First-principles data

At the GFN1-xTB (tight binding) level, 3R-NbS2 (-1% biaxial strain in the (0001) plane) (remark: doubtful: it relaxed to a cell whose proportions differ from the given one's by over 8%) shows a DOS near EF (about ±0.2 eV) of 1.358 states/eV per atom, an avg. Fermi velocity vF of 1.203 10⁵ m/s, an E_strained − E_unstrained of 0.923 meV atom⁻¹ and an average in-plane stress (tensile positive) of -1.438 GPa.
At the r2SCAN+D3(BJ) level, BaLaTe2 (R-3m) (+2% biaxial strain in the (0001) plane, other dimensions held) shows a DOS near EF (about ±0.2 eV) of 0.539 states/eV per atom, an avg. Fermi velocity vF of 4.986 10⁵ m/s, an E_strained − E_unstrained of 8.706 meV atom⁻¹ and an average in-plane stress (tensile positive) of 1.778 GPa.
According to LDA, Mo2Ir (P-6m2) has a DOS near EF (about ±0.2 eV) of 0.850 states/eV per atom.
At the LDA level, C15 ZrCo2 (+1.6% uniaxial strain along [001], other dimensions held) shows a DOS near EF (about ±0.2 eV) of 1.203 states/eV per atom, an E_strained − E_unstrained of 3.306 meV atom⁻¹ and a stress along the uniaxial loading direction (positive for tension) of 5.038 GPa.
According to PBEsol, CaAg3Ga2 (Cmmm) has a DOS near EF (about ±0.2 eV) of 0.343 states/eV per atom, a Voigt–Reuss–Hill shear modulus of 36.12 GPa, a VRH-averaged elastic modulus E of 94.23 GPa, a Hill-averaged Poisson ratio of 0.304, a polycrystalline longitudinal sound velocity of 4.185 km s⁻¹ and an isotropic aggregate VS of 2.219 km s⁻¹.
At the mBEEF level, LaCo2PbSi (I4mm) shows a DOS near EF (about ±0.2 eV) of 0.511 states/eV per atom.
At the r2SCAN+rVV10 level, Hf2ZrSeTe5 (P3m1) shows a DOS near EF (about ±0.2 eV) of 0.178 states/eV per atom.
At the r2SCAN+rVV10 level, HfZrCoNi (Amm2) (+1% biaxial strain in the (001) plane) shows a DOS near EF (about ±0.2 eV) of 0.787 states/eV per atom, an avg. Fermi velocity vF of 3.043 10⁵ m/s, an E_strained − E_unstrained of 1.333 meV atom⁻¹ and an average in-plane stress (tensile positive) of 1.262 GPa.
According to PBEsol+SOC, MnRh2Sb (Fm-3m) (on the lattice of MnCo2Sb) has a DOS near EF (about ±0.2 eV) of 0.913 states/eV per atom, a highest spin moment of any atom of 3.556 μB and a largest magnitude of the atomic orbital moment μL of 0.024 μB.
According to HSE03, MgHfAg4 (Cmmm) (at 6 GPa) has a DOS near EF (about ±0.2 eV) of 0.334 states/eV per atom.
According to vdW-DF-cx, Sr2PdSn3 (Cm) has a DOS near EF (about ±0.2 eV) of 0.386 states/eV per atom.
According to BLYP, IrRhIn2 (Pmmm) has a DOS near EF (about ±0.2 eV) of 0.317 states/eV per atom and an avg. Fermi velocity vF of 6.531 10⁵ m/s.
At the r2SCAN level, La2CuGaSb (P4/mmm) shows a DOS near EF (about ±0.2 eV) of 0.615 states/eV per atom.
According to GAM, CoSi (R-3m) has a DOS near EF (about ±0.2 eV) of 0.771 states/eV per atom and an avg. Fermi velocity vF of 3.386 10⁵ m/s.
According to MS-B86bl, NbMoRu (P4/nmm) has a DOS near EF (about ±0.2 eV) of 0.700 states/eV per atom.
At the v2-sregTM level, L21 TaNi2Al (+1% biaxial strain in the (001) plane) shows a DOS near EF (about ±0.2 eV) of 0.575 states/eV per atom and an avg. Fermi velocity vF of 3.567 10⁵ m/s.
At the TM level, W2TiAl (P42/mmc) shows a DOS near EF (about ±0.2 eV) of 1.063 states/eV per atom.
According to HSEsol+SOC, ZrPtPd2 (P4/mmm) has a DOS near EF (about ±0.2 eV) of 0.171 states/eV per atom and an avg. Fermi velocity vF of 4.063 10⁵ m/s.
At the r2SCAN level, HfNiCuIn (F-43m) shows a DOS near EF (about ±0.2 eV) of 0.395 states/eV per atom and an avg. Fermi velocity vF of 4.598 10⁵ m/s.
At the TASK level, BaLa2Se3 (P-3m1) (+1.2% shear strain between [11-20] and [0001]) shows a DOS near EF (about ±0.2 eV) of 0.405 states/eV per atom.
At the LDA level, Sn7C (Pm) (+5.4% shear strain between [001] and [010]) shows a DOS near EF (about ±0.2 eV) of 0.259 states/eV per atom, an E_strained − E_unstrained of 6.921 meV atom⁻¹ and a shear component of the stress tensor of 1.431 GPa.
According to HSE06, HfWSe2Te2 (P-6m2) has a DOS near EF (about ±0.2 eV) of 0.202 states/eV per atom.
At the r2SCAN+D3(BJ) level, Sr2Ru4Si2AsP (Amm2) (-3% uniaxial strain along [010]) shows a DOS near EF (about ±0.2 eV) of 0.446 states/eV per atom and a stress along the uniaxial loading direction (positive for tension) of -8.032 GPa.
According to r2SCAN+SOC, TaNb3Mo4 (Pmmm) (-0.8% uniaxial strain along [010]) has a DOS near EF (about ±0.2 eV) of 0.580 states/eV per atom, an E_strained − E_unstrained of 0.666 meV atom⁻¹ and a stress along the uniaxial loading direction (positive for tension) of -1.666 GPa.
According to PBEsol, TiNbWN3 (Cm) has a DOS near EF (about ±0.2 eV) of 0.130 states/eV per atom, a Voigt–Reuss–Hill shear modulus of 244.6 GPa, a VRH-averaged elastic modulus E of 594.8 GPa, a Hill-averaged Poisson ratio of 0.216, a polycrystalline longitudinal sound velocity of 8.155 km s⁻¹ and an isotropic aggregate VS of 4.911 km s⁻¹.
According to SCAN, SrRuP (P4/nmm) (-2.4% biaxial strain in the (001) plane, other dimensions held) has a DOS near EF (about ±0.2 eV) of 0.510 states/eV per atom.
According to vdW-DF3-opt1, La4AlGa3 (Cm) (+2% biaxial strain in the (001) plane) has a DOS near EF (about ±0.2 eV) of 1.133 states/eV per atom.
According to revTPSS, MoRhP (P-62m) has a DOS near EF (about ±0.2 eV) of 0.447 states/eV per atom.
According to HSE06, ZrZn2Sb (I-4m2) has a DOS near EF (about ±0.2 eV) of 0.293 states/eV per atom and an avg. Fermi velocity vF of 6.187 10⁵ m/s.
According to HSE06, WAl2 (Cmcm) (at 3 GPa) has a DOS near EF (about ±0.2 eV) of 0.164 states/eV per atom.
At the PBEsol level, CoPt8 (I4/mmm) (at 5 GPa) (remark: doubtful: two programs disagree under PBEsol) shows a DOS near EF (about ±0.2 eV) of 1.343 states/eV per atom.
According to LDA, Sc2Ni2Si (Immm) (-2.25% biaxial strain in the (001) plane) has a DOS near EF (about ±0.2 eV) of 0.829 states/eV per atom, an E_strained − E_unstrained of 13.27 meV atom⁻¹ and an average in-plane stress (tensile positive) of -6.593 GPa.